{"compound": "native cobalt oxide, modelled as wurtzite CoO(0001) with 5.7 bridging OH/nm²", "system": "reaction [C4H9O3P]* + HfCl4 → Cl* + [C4H9O3P]HfCl3* at a full inhibitor layer of butylphosphonic acid (bound by BuPO3H2 → PC4H10O3* + H*; 2.8 per nm²), less one molecule per cell,, lateral cell area: 1.40 nm²", "method": "HSE06-D3(BJ)//r2SCAN+rVV10", "remark": "not checked against measurements", "ΔE, separated reactants → adsorbed products [eV]": -2.41}
{"compound": "(110) face of molybdenum with a half monolayer of atomic oxygen adsorbed in threefold hollow positions (2×1 periodicity)", "system": "reaction HfCp(NMe2)3 → C11H22HfN3* + H* (by C-H scission, on the surface's metal atoms; HfCp(NMe2)3 = (cyclopentadienyl)tris(dimethylamido)hafnium), lateral cell area: 1.12 nm²", "method": "rev-vdW-DF2//r2SCAN+rVV10", "remark": "not checked against measurements; other bonds change too", "ΔE, separated reactants → adsorbed products [eV]": -2.26}
{"compound": "OH-passivated 4H-SiC(0001) (one Si–OH bond per topmost Si)", "system": "reaction O-H* + Ru(PhEt)(Et-chd) → O-Ru(Et-chd)(PhEt·H)* (Ru(PhEt)(Et-chd) = (1-ethyl-1,4-cyclohexadiene)(ethylbenzene)ruthenium), lateral cell area: 0.98 nm²", "method": "r2SCAN+rVV10", "remark": "not checked against measurements; on the hexagonally stacked one of this polytype's two terraces", "ΔE, separated reactants → adsorbed products [eV]": 0.67}
{"compound": "amorphous TiO2 (4.1 OH/nm²) after the reaction Mo(C6H6)2 → Mo(C6H6)* + C6H6", "system": "reaction Mo(C6H6)* + H2 → Mo(H2)* + C6H6 (with the co-reactant's H-H bond parted), lateral cell area: 1.46 nm²", "method": "r2SCAN+rVV10", "remark": "not checked against measurements; one patch of a glass that a learned potential made; the precursor's own reaction is doubtful", "ΔE, separated reactants → separated products [eV]": 1.26}
{"compound": "amorphous-like RuO2 layer on Ru(0001) with 3.8 surface OH per nm² (modelling Ru's native oxide)", "system": "reaction Ru(EtCp)2 → C14H17Ru* + H* (by C-H scission; Ru(EtCp)2 = bis(ethylcyclopentadienyl)ruthenium) at a full inhibitor layer of butanethiol (bound by BuSH + OH* → C4H9S* + H2O; 3.8 per nm²), less one molecule per cell,, lateral cell area: 1.57 nm²", "method": "rev-vdW-DF2//r2SCAN+rVV10", "remark": "not checked against measurements; its electronic state is in doubt; one patch of a glass that a learned potential made; the reference layer relaxed to a lower form", "ΔE, separated reactants → adsorbed products [eV]": 1.19}
{"compound": "H-passivated Si(110) with a single H bonded to every outermost Si atom", "system": "reaction Si-H* + HfCl4 → Si-Cl* + HfHCl3, lateral cell area: 1.25 nm²", "method": "ωB97M-V//r2SCAN+rVV10", "remark": "not checked against measurements", "ΔE, separated reactants → adsorbed products [eV]": 0.56, "ΔE, separated reactants → separated products [eV]": 1.08, "product desorption energy [eV]": 0.52}
{"compound": "(2×1)-reconstructed Si0.5Ge0.5(100) with each dimer atom capped by one Cl", "system": "reaction Si3H8 → SiH(SiH3)2* + H*, lateral cell area: 1.22 nm²", "method": "ωB97M-V//r2SCAN+rVV10", "remark": "not checked against measurements; one random arrangement of the alloy", "ΔE, separated reactants → adsorbed products [eV]": 0.01}
{"compound": "Cl-terminated α-cristobalite SiO2(101) (4.9 Cl/nm²)", "system": "reaction Cl* + Hf(MeCp)2Me(OMe) → Me* + Hf(MeCp)2Cl(OMe) (Hf(MeCp)2Me(OMe) = methoxo(methyl)bis(methylcyclopentadienyl)hafnium), lateral cell area: 1.63 nm²", "method": "ωB97M-V//r2SCAN+rVV10", "remark": "not checked against measurements", "ΔE, separated reactants → adsorbed products [eV]": -1.95, "ΔE, separated reactants → separated products [eV]": -1.27, "product desorption energy [eV]": 0.67}
{"compound": "clean c-TaN(100), distorted", "system": "reaction MoO2Cl2 → MoO2Cl* + Cl* at a full inhibitor layer of aniline (bound by aniline → C6H6N* + ½ H2; 3.9 per nm²), lateral cell area: 1.54 nm²", "method": "r2SCAN+rVV10", "remark": "not checked against measurements; a surface atom is drawn up, over an unknown barrier; its electronic state is in doubt; the ideal slab's distortion is peculiar to this cell", "ΔE, separated reactants → adsorbed products [eV]": -1.41}
{"compound": "pristine TiN(100)", "system": "reaction [C4H9S]* + Co(CO)3(NO) → [C4H9S]Co(CO)2(NO)* + CO at a full inhibitor layer of butanethiol (bound by BuSH → C4H9S* + ½ H2; 5.6 per nm²), lateral cell area: 1.78 nm²", "method": "optB88-vdW//r2SCAN+rVV10", "remark": "not checked against measurements; other bonds change too; the reference layer relaxed to a lower form", "ΔE, separated reactants → separated products [eV]": 2.28}
{"compound": "bare (001) face of TiSi2 in the C54 structure (Strukturbericht notation)", "system": "reaction C5H7O2* + H2O → Hacac + OH* at a full inhibitor layer of acetylacetone (enol) (bound by Hacac → C5H7O2* + H*; 2.6 per nm²), lateral cell area: 1.57 nm²", "method": "r2SCAN+rVV10", "remark": "this method missed its lab check on layers' densities and losses; a structure isn't fully relaxed; the slab has a lower form", "ΔE, separated reactants → adsorbed products [eV]": -0.30, "product desorption energy [eV]": 1.62}
{"compound": "amorphous HfO2 with 6.7 OH/nm²", "system": "reaction [C3H7O]* + Hf(NMe2)4 → NMe2* + [C3H7O]Hf(NMe2)3 (Hf(NMe2)4 = tetrakis(dimethylamido)hafnium) at a full inhibitor layer of isopropanol (bound by iPrOH + OH* → C3H7O* + H2O; 5.0 per nm²), less one molecule per cell,, lateral cell area: 1.19 nm²", "method": "optB88-vdW//r2SCAN+rVV10", "remark": "not checked against measurements; one patch of a glass that a learned potential made", "ΔE, separated reactants → adsorbed products [eV]": -0.37, "ΔE, separated reactants → separated products [eV]": 0.53}